Computed values

According to r2SCAN + transition-state theory with a kT/h prefactor, an O vacancy near the interface of SiO2 on Si(001) (1.3 Å into the amorphous SiO2 from interface 1, total charge 0, reaction: Si-Si + HF → Si-F + H-Si) (remark: one path at one site in one model; not checked against measurements) has a lg(k_f/s⁻¹), ZPE-corrected, at 125 °C of -3.7, a lg(k_f/s⁻¹), ZPE-corrected, at 400 °C of 3.3, a decadic logarithm of the ZPVE-corrected rate constant of the reverse reaction in s⁻¹ at 125 °C of -23.0 and a decadic logarithm of the ZPVE-corrected rate constant of the reverse reaction in s⁻¹ at 400 °C of -8.1.